formula & space group & functional & enthalpy of formation [eV per atom] \\
\hline
ScTlGeF6 & P312 & r2SCAN & -2.9 \\
SbInSe2 & Cm & r2SCAN & -0.3 \\
Hf4AgC2S & P-6m2 & r2SCAN & -1.0 \\
SrAu3 & R-3m & vdW-DF-cx & -0.5 \\